transition-state theory on ωB97M-V//r2SCAN+rVV10 gives the reaction [C6H6N]* + HfCp2Cl2 → Cl* + [C6H6N]Hf(C5H5)2Cl (HfCp2Cl2 = dichlorobis(cyclopentadienyl)hafnium) at a full inhibitor layer of aniline (bound by aniline + OH* → C6H6N* + H2O; 4.2 per nm²) on amorphous HfO₂ surface bearing 6.7 OH groups per nm² (1.19 nm² periodic slab, gas held at 10 Pa) (remark: not checked against measurements; one patch of a glass that a learned potential made; with estimated vibrations) a log10 of the net rate per site in s⁻¹ at 150 °C, ignoring competing reactions of -12.6, a log10 of the net rate per site in s⁻¹ at 250 °C, ignoring competing reactions of -10.3 and a log10 of the net rate per site in s⁻¹ at 350 °C, ignoring competing reactions of -8.7. transition-state theory on HSE06-D3(BJ)//r2SCAN+rVV10 gives the reaction OH* + MeSH → SMe* + H2O (MeSH = methanethiol) on methylated amorphous SiO₂ with 2.8 Si-CH₃/nm² and 1.4 OH/nm² (model of SiOCH) (1.45 nm² periodic slab, gas held at 10 Pa) (remark: r2SCAN+rVV10 missed its lab check on sticking probabilities; one patch of a glass that a learned potential made; the slab may have a lower form; with estimated vibrations) a log10 of the net rate per site in s⁻¹ at 150 °C, ignoring competing reactions of -12.8, a log10 of the net rate per site in s⁻¹ at 250 °C, ignoring competing reactions of -10.3, a log10 of the net rate per site in s⁻¹ at 350 °C, ignoring competing reactions of -8.7 and a log10 of the net rate per site in s⁻¹ at 450 °C, ignoring competing reactions of -7.5. transition-state theory on optB88-vdW//r2SCAN+rVV10 predicts that the reaction Ru(tmm)(CO)3 → Ru(tmm)(CO)2* + CO* (Ru(tmm)(CO)3 = tricarbonyl(trimethylenemethane)ruthenium) at a full inhibitor layer of butanal (bound by butanal → C4H7O* + ½ H2; 3.8 per nm²) on bare Ru(0001) surface (1.57 nm² periodic slab, gas held at 10 Pa) (remark: not checked against measurements; from a constrained structure, not a true saddle; the inhibitors move aside, over an unknown barrier; the top may be a constrained point on the way into the layer; with estimated vibrations) has a log10 of the net rate per site in s⁻¹ at 150 °C, ignoring competing reactions of -15.0, a log10 of the net rate per site in s⁻¹ at 250 °C, ignoring competing reactions of -12.4 and a log10 of the net rate per site in s⁻¹ at 350 °C, ignoring competing reactions of -10.6. transition-state theory on HSE06-D3(BJ)//r2SCAN+rVV10 predicts that the reaction [C5H9O2]* + Mo(CO)6 → [C5H9O2]Mo(CO)5* + CO at a full inhibitor layer of pivalic acid (bound by tBuCOOH + OH* → C5H9O2* + H2O; 3.6 per nm²) on amorphous Al2O3 with 7.2 OH per nm² (1.11 nm² cell, gas at 10 Pa) (remark: not checked against measurements; one patch of a glass that a learned potential made; the slab has a lower form; with estimated vibrations) has a log10 of the net rate per site in s⁻¹ at 150 °C, ignoring competing reactions of -18.6, a log10 of the net rate per site in s⁻¹ at 250 °C, ignoring competing reactions of -15.1 and a log10 of the net rate per site in s⁻¹ at 350 °C, ignoring competing reactions of -12.7. transition-state theory on optB88-vdW//r2SCAN+rVV10 predicts that the reaction Hf(NMe2)4 → C8H23HfN4* + H* (by C-H scission; Hf(NMe2)4 = tetrakis(dimethylamido)hafnium) at a full inhibitor layer of acetylacetone (enol) (bound by Hacac → C5H7O2* + ½ H2; 2.7 per nm²), less one molecule per cell, on bare W(110) (1.48 nm² cell, gas at 10 Pa) (remark: not checked against measurements; assumes that the H is carried off; with estimated vibrations) has a log10 of the net rate per site in s⁻¹ at 150 °C, ignoring competing reactions of 0.6, a log10 of the net rate per site in s⁻¹ at 250 °C, ignoring competing reactions of -0.9 and a log10 of the net rate per site in s⁻¹ at 350 °C, ignoring competing reactions of -1.8. transition-state theory on ωB97M-V//r2SCAN+rVV10 gives the reaction Ru(chd)(CO)3 → Ru(chd)(CO)2* + CO (Ru(chd)(CO)3 = tricarbonyl(1,3-cyclohexadiene)ruthenium) at a full inhibitor layer of butanal (bound by butanal → C4H8O*; 0.9 per nm²) on amorphous Si3N4 with 4.3 NH2 and 4.3 NH per nm² (1.16 nm² cell, gas at 10 Pa) (remark: not checked against measurements; an unconfirmed saddle; its edge-sharing tetrahedra may be unusually reactive; one patch of a glass that a learned potential made; the slab has a lower form; with estimated vibrations) a log10 of the net rate per site in s⁻¹ at 150 °C, ignoring competing reactions of -10.8, a log10 of the net rate per site in s⁻¹ at 250 °C, ignoring competing reactions of -9.0 and a log10 of the net rate per site in s⁻¹ at 350 °C, ignoring competing reactions of -7.7. transition-state theory on optB88-vdW//r2SCAN+rVV10 gives the reaction Zr(NMe2)4 → Zr(NMe2)3* + NMe2* (Zr(NMe2)4 = tetrakis(dimethylamido)zirconium) at a full inhibitor layer of acetylacetone (enol) (bound by Hacac → C5H7O2* + ½ H2; 2.7 per nm²) on bare Cu(111) (1.48 nm² cell, gas at 10 Pa) (remark: not checked against measurements; a higher saddle may lie on the way; a product has no bond to the surface, and might desorb; from a constrained structure, not a true saddle; includes a rearrangement of the surface; the inhibitors move aside, over an unknown barrier; with estimated vibrations) a log10 of the net rate per site in s⁻¹ at 150 °C, ignoring competing reactions of -6.8, a log10 of the net rate per site in s⁻¹ at 250 °C, ignoring competing reactions of -6.7 and a log10 of the net rate per site in s⁻¹ at 350 °C, ignoring competing reactions of -6.5. transition-state theory on optB88-vdW//r2SCAN+rVV10 predicts that the reaction MoOF4 → MoOF3* + F* at a full inhibitor layer of acetylacetone (enol) (bound by Hacac → C5H7O2* + ½ H2; 3.4 per nm²) on bare TiN(100) (1.78 nm² cell, gas at 10 Pa) (remark: not checked against measurements; each molecule is taken to wait as the bound ion; its electronic state is in doubt; the adsorbed precursor is ionized, so this holds only at about one per cell; the product can fall back, so it assumes a further step that takes 1 s; with estimated vibrations) has a log10 of the net rate per site in s⁻¹ at 250 °C, ignoring competing reactions of -5.6, a log10 of the net rate per site in s⁻¹ at 400 °C, ignoring competing reactions of -5.1 and a log10 of the net rate per site in s⁻¹ at 550 °C, ignoring competing reactions of -6.6.